Calculated properties

| formula | space group | case | functional | remark | result |
|---|---|---|---|---|---|
| InGaZnO4 (amorphous, quench rate = 3 K/ps) | - | Zn atom (neighbours O at 1.95, 2.03, 2.04, 2.09 and 2.30 Å; nearest metal Zn at 2.76 Å; 5.06 Å from the defect) at an O vacancy holding one H (charge 0; as H on metal; the missing O was bonded to 1 In, 1 Ga and 1 Zn; nearest metals Ga at 2.0 Å, In at 2.0 Å, Zn at 2.1 Å, Zn at 2.8 Å and Ga at 3.0 Å) | HSE06 on r²SCAN geometries | not checked against measurements; a learned potential made the glass; it may ionize in a larger cell; the isotropic part lacks core polarization; this form is never the stable one in HSE06 | isotropic value of the ⁶⁷Zn hyperfine A tensor 27.6 MHz; principal ⁶⁷Zn hyperfine coupling constant of smallest magnitude 26.6 MHz; intermediate-magnitude ⁶⁷Zn A-tensor principal component 27.0 MHz; ⁶⁷Zn hyperfine coupling Azz (largest-magnitude principal value) 29.1 MHz |
| methylated a-SiO2 representing SiOCH, with surface densities of 2.8 nm⁻² for Si-CH3 and 1.4 nm⁻² for OH | - | reaction O-H* + CoCp2 → O-Co(C5H5)* + CpH (CoCp2 = bis(cyclopentadienyl)cobalt) at a full inhibitor layer of bis(dimethylamino)dimethylsilane (bound by SiMe2(NMe2)2 + H* → SiC4H12N* + C2H7N; 0.7 per nm²), surface cell area 1.45 nm² | rev-vdW-DF2//r²SCAN+rVV10 | not checked against measurements; from a constrained structure, not a true saddle; one patch of a glass that a learned potential made; the slab may have a lower form | transition-state energy referenced to the reactants at infinite separation 1.21 eV; activation barrier relative to the adsorbed state 1.78 eV; ETS(inhibited) − ETS(uninhibited), each at its best site 0.63 eV |
| Ru | P6_3/mmc, No. 194 | brittle cleavage parallel to the (0001) crystallographic plane, cut across the 2.13 Å interlayer gap | DFT (r2SCAN) | - | number of broken bonds per unit area 47.4 per nm²; P-wave modulus perpendicular to the plane 683 GPa |
| monoclinic HfO2 | P21/c | Os on Hf's site, net spin 2 μB at charge 0 and 1 μB at charge -1 | DFT (r2SCAN) | this method missed its lab check | (0/−) acceptor level above the valence band 2.86 eV; (0/−) acceptor level below the conduction band 1.72 eV |